DFT results

compound  symmetry  case  functional  remark  formation enthalpy [eV atom⁻¹]
In5As2Sb3  R3m  -  vdW-DF-cx  -  -0.09
SnZrSSe3  -  free-standing 2D crystal  DFT (r2SCAN)  -  -0.97
Hf3SbN  Pm-3m  -  r2SCAN+rVV10  -  -0.78
Sr2Mg2ZnAu3In4  Cm  -  DFT (LDA)  doubtful: it includes the strain energy of another functional's geometry  -0.49